Calculations on RuCoNiAl3 (space group P4mm) with DFT (PBEsol) yield a ΔHf of -0.6 eV atom⁻¹.
Calculations on SnCd₄S₅ (space group I4/mmm) with PET-OMat-S (machine-learned potential) yield a ΔHf of -0.5 eV atom⁻¹.
Calculations on La₂Ge₂Se (space group R3̄m) with HSE06 hybrid DFT yield a ΔHf of -1.4 eV atom⁻¹.
With r2SCAN meta-GGA, we obtain for CuZrGe (space group P6₃/mmc) a ΔHf of -0.6 eV atom⁻¹.